Computed values

amorphous InGaZnO4, O atom (neighbours Ga at 1.90 Å (which has 5 O), Zn at 1.98 Å (3 O), In at 2.19 Å (4 O), In at 2.42 Å (4 O); 2.84 Å from the defect) at an O vacancy (charge +1; the missing O was bonded to 2 In, 1 Ga and 1 Zn; nearest metals Zn at 2.2 Å, In at 2.2 Å, In at 2.4 Å, Ga at 2.8 Å and Zn at 3.2 Å) | DFT-r2SCAN (remark: not checked against measurements; a learned potential made the glass; it may ionize in a larger cell; this form is never the stable one in HSE06) | ¹⁷O isotropic hfcc -107 MHz | ¹⁷O hyperfine coupling Axx (smallest-magnitude principal value) -96.0 MHz | ¹⁷O hyperfine tensor eigenvalue of second-largest magnitude -97.0 MHz | oxygen-17 principal hyperfine parameter A of largest magnitude -129 MHz
the second transition state in the aqueous cleavage of the Si-Si bond of SiH-Si under the dimer of a nine-atom cage cut from Si(100) and capped with H (a cluster model of silicon) by water, 3 further explicit waters, in pure water, direct path with no adduct; at this point: 2 H transfers | ωB97M-V/SMD//B3LYP-D4 | partial charge on the central Si from IAO population analysis 0.70 e | IAO atomic charge on the departing Si atom -0.10 e
amorphous SiO2 with 4.1 OH per nm², carrying the product of O-H* + Ru(EtCp)(dmpd) → O-Ru(EtCp)* + Hdmpd, reaction Ru(EtCp)* + H2 → RuH* + EtCpH, 1.45 nm² supercell, gas pressure 10 Pa | transition-state theory on rev-vdW-DF2//r²SCAN+rVV10 (remark: not checked against measurements; a structure isn't fully relaxed; one patch of a glass that a learned potential made; the precursor's own reaction is doubtful; the product can fall back, so it assumes a further step that takes 1 s; the reference surface isn't in its lowest form; the reference surface relaxed to a lower form; the saddle may be that of another motion; the slab has a lower form; with estimated vibrations) | log10 of the net rate per site in s⁻¹ at 150 °C, for this reaction in the absence of competing ones -12.1 | log10 of the net rate per site in s⁻¹ at 250 °C, for this reaction in the absence of competing ones -12.0 | log10 of the net rate per site in s⁻¹ at 350 °C, for this reaction in the absence of competing ones -12.0 | log10 of the net rate per site in s⁻¹ at 450 °C, for this reaction in the absence of competing ones -11.9
amorphous multicomponent oxide with In, Ga and Zn cations in a mole ratio of 3:1:1, O atom (of those within 4 Å) whose 1s level changes most at an O vacancy (charge 0) | r²SCAN with a full core hole (remark: such values missed their lab check; a learned potential made the glass; some sites may ionize in a larger cell; some sites include a lasting rearrangement of the glass) | mean O K-edge centroid energy for 16 sites (528–548 eV window, 1 eV broadening, calibrated against the experimental ZnO peak) 538.42 eV | minimum over 16 sites of the intensity-weighted mean energy of the O K-edge absorption in the 528–548 eV range, with 1 eV broadening and calibration to the measured ZnO peak 538.00 eV | O K-edge absorption centroid (528–548 eV, 1 eV broadening, calibrated to the measured ZnO peak, maximum over 16 sites) 538.71 eV | 1-sigma spread of the intensity-weighted mean energy of the O K-edge absorption over 16 sites 0.22 eV | E_centroid (O K-edge XAS, 528–548 eV, 1 eV broadening, calibrated to expt. ZnO peak, avg. of the 3 sites bonded to 3 In) 538.45 eV | mean O K-edge absorption centroid energy of the 3 O atoms bonded to 3 In and 1 Ga (window 528–548 eV, broadening 1 eV, energy scale calibrated to the measured peak of ZnO) 538.16 eV
4H-SiC, interstitial Ta, net spin moment: 1 μB for charge 0, 0 μB for charge -1 | HISS (remark: this method missed its lab check) | charge-state transition level (0/1−) referenced to the VBM 3.21 eV | charge-state transition level (0/1−) under the CBM 0.48 eV
Ge, complex formed by substitutional As and interstitial F, using measured cell parameters, net charge 0 | DFT-r2SCAN | Ge Bader charge (one atom, 0.3 Å from the defect center) 0.41 e | Ge Bader charge averaged over 3 atoms located 2.5 Å from the center of the defect 0.03 e | Ge Bader charge averaged over 6 atoms located 4.0 Å from the center of the defect 0.12 e | Ge Bader charge averaged over 4 atoms located 4.7 Å from the center of the defect 0.03 e | Ge Bader charge averaged over 3 atoms located 6.2 Å from the center of the defect -0.02 e
alpha-Al2O3, interstitial Cu, charge-state-specific ground-state geometry | DFT-HSE06 (remark: not checked against measurements) | variation in defect formation energy with Fermi level at the top of the valence band, charge state +1, isotropic volume change of -1.5% 265 meV | variation in defect formation energy with Fermi level at the top of the valence band, charge state +1, isotropic volume change of +1.5% -255 meV | ΔE_form (-2% biaxial strain, (001) plane, q = +1, EF at VBM) 407 meV | ΔE_form (+2% biaxial strain, (001) plane, q = +1, EF at VBM) -167 meV | ΔE_form (-1% strain, uniaxial stress ∥ [100], q = +1, EF at VBM, most stable orientation) 71 meV | ΔE_form (+1% strain, uniaxial stress ∥ [100], q = +1, EF at VBM, most stable orientation) -30 meV
β-Ga2O3, As-on-O substitution, charge +1, on the O site with 3 Ga at 1.84 to 1.94 Å, atom: O with 1 As at 1.94 Å and 3 Ga at 1.97 to 2.23 Å, 1.9 Å from the defect | PBEsol ΔSCF on r²SCAN geometries (remark: such values missed their lab check) | O 1s binding energy shift with respect to the corresponding site in the pristine bulk 1.64 eV | O 1s XPS chemical shift vs. the mean of all oxygen sites in the defect-free crystal 1.75 eV
Zn(C2H5)(hexafluoroacetylacetonate) adsorbed on Ru(0001), hfac: hexafluoroacetylacetonate | r²SCAN+rVV10//rev-vdW-DF2 (remark: the same calculation in rev-vdW-DF2 missed its lab check on binding energies) | adsorption free energy in the harmonic approximation at 200 °C and 10 Pa -2.17 eV | adsorption free energy in the harmonic approximation at 300 °C and 10 Pa -1.85 eV | adsorption free energy in the harmonic approximation at 400 °C and 10 Pa -1.53 eV
LiRuGa2 intermetallic (Fm-3m), r2SCAN-relaxed structure | DFT-HSE06 | ⟨vF⟩ 9.28 ×10⁵ m/s
Ta (Im-3m), uniaxial tension along [111] superimposed on a constant hydrostatic tensile stress of 2 GPa, other stress components relaxed, stress and strain relative to the hydrostatic state | DFT-r2SCAN (remark: the structure may change to another form before the highest stress; past the first instability in r2SCAN) | lateral strain in the [1-10] direction at 20% elongation -5.7 % | lateral strain in the [1-10] direction at 22.5% elongation -6.1 % | lateral strain in the [1-10] direction at 25% elongation -6.5 % | lateral strain in the [1-10] direction at 27.5% elongation -7.0 % | lateral strain in the [1-10] direction at 30% elongation -7.4 % | lateral strain in the [1-10] direction at 32.5% elongation -7.8 %
monoclinic HfO2, oxygen divacancy, charge -3, spin 1/2, on the O site with 4 Hf at a mean 2.20 Å and the O site with 4 Hf at a mean 2.20 Å, about Ci symmetry, nucleus: Hf with 6 O at 2.06 to 2.28 Å, 3.36 Å from the atom with the most spin, mean of 2 alike | DD-PBE0 on HSE06 geometries | local spin population from Voronoi analysis 0.069 electrons
breaking of the Si-O bond in a cluster model of SiO2, Si(OH)3-OSiH3, on reaction with HF in the aqueous phase, 2 additional explicit water molecules, 1 M etchant, associative mechanism | ωB97M-V/SMD//B3LYP-D4 (remark: this method missed its lab check) | electronic energy ΔE of the product complex referenced to the free reactants -51.3 kJ mol⁻¹
SO2 on an initially clean (100) surface of TiN, molecular adsorption, coverage 0.86 nm⁻² | r²SCAN+rVV10 | net charge of the adsorbed species by Bader partitioning -1.23 e | Δφ upon adsorption 0.96 eV
surface reaction AlH2(CH3)_ads → AlH2_ads + CH3_ads at the Al-terminated (001) surface of θ-CuAl2 | r²SCAN+rVV10//rev-vdW-DF2 (remark: this method puts whole depositions too far uphill) | reaction energy at infinite separation of the adsorbed species 0.29 eV
hexagonal CdSe, interstitial C | r²SCAN+rVV10 with HSE06 band edges (remark: a lower state may be missing) | ZPL for capture of a valence-band hole (initial charge state 0) 1.00 eV | E_rel (h⁺ capture at q = 0) 0.40 eV | avg. phonon energy (h⁺ capture at q = 0) 42 meV | classical barrier ΔEb for non-radiative hole capture in the 0 charge state 0.22 eV | emission FWHM at 300 K for hole capture in charge state 0 0.37 eV